Simulation summary

DFT (r2SCAN) predicts that Cu3AgLi4F12 (Im-3, #204) has a magnetisation of 0.12 T and a spin polarisation at Fermi level of 100 %.